DFT results

We ran PBEsol on LaPdPt$_{4}$ [P6/mmm] and found that its formation energy per atom is -0.71 eV atom⁻¹.